Computed values

* reaction Si(SiH3)(OH)2-SiH3 + HF2⁻ (Si-Si cleavage, aqueous, Si cluster model), extra explicit waters: 2, etchant: 1 M, mechanism: associative: ωB97M-V/C-PCM//B3LYP-D4 (remark: this method missed its lab check; in ωB97M-V/SMD it lies below a neighboring minimum, so is no barrier from that side) Gibbs energy of the third transition state relative to the separated reactants (3 H transfers, 25 °C) 26.9 kJ/mol
* complex of Cl with a Ge dangling bond (three Ge neighbors) in the vicinity of the Ge(001)/HfO2 interface, depth 0.4 Å in the Ge, upper (001) face against HfO2, interface 1: r²SCAN (remark: one site in one model; the site was built around H, so may be tight; a lower structure may be missing; not checked against measurements) passivation reaction energy (negative if exothermic) exchanging atoms with Cl2 molecules (Fermi level at mid-gap of Ge) -0.56 eV, passivation reaction energy (negative if exothermic) from HCl, releasing 1/2 H2 (Fermi level at mid-gap of Ge) 0.41 eV
* CuAl2 (I4/mcm), vacancy-mediated yttrium diffusion, replacing aluminum, with an aluminum-site vacancy as its partner: optB86b-vdW on r2SCAN geometries (remark: the same calculation in r2SCAN missed its lab check; an upper bound) activation energy of diffusion at a fixed vacancy concentration 0.54 eV
* HCl-covered 4H-SiC(11-20) (0.9 HCl per nm², starting from the bare surface), surface area of 1.07 nm² per cell: r2SCAN+rVV10 number of broken back bonds in the cell 0
* In-Ga-O in the amorphous phase (In:Ga at. ratio 2:1), O atom (neighbours In at 2.06 Å (which has 5 O), In at 2.11 Å (5 O), In at 2.15 Å (5 O)), non-defective cell, melt-quench realization 6, spectrum broadened by 1 eV, photon energies calibrated using the experimental ZnO peak: LAK with a full core hole on r2SCAN geometries (remark: such values missed their lab check; a learned potential made the glass) onset of the O K-edge absorption (where the cross-section reaches 0.25 Mb) 531.11 eV, centroid of the O K-edge absorption (over 528 to 548 eV) 538.12 eV, peak energy of the O K-edge absorption (1st of 2 peaks) 532.7 eV, peak energy of the O K-edge absorption (2nd of 2 peaks) 537.8 eV
* gaseous Se(NH2)(NEt2), name: amido(diethylamido)selenium: G0W0@ωB97X-D3(BJ)//ωB97X-D3(BJ) binding energy of occupied level 7 (counted from the highest, with levels of like energy grouped) 13.1 eV, binding energy of occupied level 8 (counted from the highest, with levels of like energy grouped) 13.4 eV, binding energy of occupied level 9 (counted from the highest, with levels of like energy grouped) 14.2 eV, binding energy of occupied level 10 (counted from the highest, with levels of like energy grouped) 14.9 eV, binding energy of occupied level 11 (counted from the highest, with levels of like energy grouped) 15.3 eV, binding energy of occupied level 12 (counted from the highest, with levels of like energy grouped) 16.0 eV
* atomic N adsorbed on chlorinated α-Al2O3(0001), with 5.1 terminal Cl and 5.1 bridging OH per nm², coverage 0.73 per nm², reacted: NHCl (with HCl from the surface, on Al): RPBE-D3//r2SCAN+rVV10 (remark: not checked against measurements; other products may be lower) reactive adsorption energy from the gas (negative if exothermic) -2.09 eV
* single Mg adatom on the Ir(111) surface: r2SCAN+rVV10 distance to the nearest Ir atom (at its lowest site) 2.61 Å, height above the clean surface's outermost atom (at its lowest site) 2.06 Å, Bader charge (at its lowest site) 1.41 e, magnitude of its Hirshfeld spin moment (at its lowest site) 0.00 μB, energy in the hcp hollow less that in the fcc hollow -0.054 eV
* the transition state in the aqueous cleavage of the Si-N bond of Si(CH3)3-NHSiH3 (a cluster model of SiCN) by H2PO4⁻, 3 further explicit waters, etchant at 1 mol/L, direct path with no adduct; at this point: Si-O forms and Si-N breaks: ωB97M-V/SMD//B3LYP-D4 Si-N Wiberg bond order (bond to the leaving group) 0.53, intrinsic atomic orbital charge on the central Si 1.49 e, intrinsic atomic orbital charge on the leaving N -0.92 e, Si-O Wiberg bond order (forming bond) 0.08
* InAlP2 (P-4m2) with 1.56% C substitution for P (3.4×10²⁰ cm⁻³), non-SOC calculation, ordered alloy host at its undoped r2SCAN lattice constants, periodic neutral impurity array: r²SCAN (remark: the same calculation in HSE06 missed its lab check) theoretical change in the band gap (undoped host with as many holes in jellium) 0.014 eV, optical effective mass (undoped host with as many holes in jellium) 0.590 m_e, unscreened plasma energy (undoped host with as many holes in jellium) 0.892 eV
* Ge3N4 (P6_3/m), structure type β-Si3N4, shear loading on (0001) parallel to [-12-10], other σij = 0: GGA-PBEsol true shear stress (at 21% shear strain) 12.2 GPa, true shear stress (at 22.8% shear strain) 12.8 GPa, true shear stress (at 23.2% shear strain) 12.7 GPa
* Mo (Im-3m), Ti-B pair (Ti on Mo's site and interstitial B), 108-site supercell, 2.23 Å apart, sharing 2 host neighbours, B beside 5 Mo: r²SCAN (remark: not checked against measurements; the interaction reaches far, so further shells and periodic images may matter) binding energy (positive if they attract) 0.043 eV
* tetragonal GeO2, molybdenum on the germanium site (Mo_Ge), charge 0, spin 1, about D2h symmetry, nucleus: Ge with 6 O at 1.86 to 1.92 Å, 2.92 Å from the atom with the most spin, mean of 2 alike: HSE06 (remark: the isotropic part lacks core polarization) isotropic ⁷³Ge hyperfine coupling a -20.4 MHz, axial ⁷³Ge hyperfine coupling b (A∥ = a + 2b) -0.28 MHz
* GaAlSb2 (P-4m2), Ni on Ga's site, an ordered alloy: DD-RSH-CAM (remark: this charge state isn't settled) distance from the Ni atom to its nearest neighbour, Sb (charge -1) 2.64 Å, displacement of the Ni atom from the lattice site (charge -1) 0.11 Å
* amorphous indium gallium zinc oxide with an atomic ratio of In:Ga:Zn = 2:3:1, O atom (neighbours Zn at 1.88 Å (which has 4 O), In at 2.07 Å (5 O), In at 2.09 Å (6 O)), non-defective cell, melt-quench realization 4, spectrum broadened by 1 eV, photon energies calibrated using the experimental ZnO peak: r2SCAN with half a core hole (remark: not checked against measurements; a learned potential made the glass) peak cross-section of the O K-edge absorption (1st of 4 peaks) 1.14 Mb, peak cross-section of the O K-edge absorption (2nd of 4 peaks) 0.66 Mb, peak cross-section of the O K-edge absorption (3rd of 4 peaks) 0.74 Mb, peak cross-section of the O K-edge absorption (4th of 4 peaks) 0.54 Mb
* 3C-GaP, silicon–vacancy complex (Si_Ga–V_P), charge -1, spin 1/2, about C1 symmetry, nucleus: P with 4 Ga at 2.35 to 2.39 Å, 2.39 Å from the atom with the most spin: DD-PBE0 on HSE06 geometries (remark: a lower, rearranged state exists) net spin on the atom (in its Voronoi cell) 0.060 electrons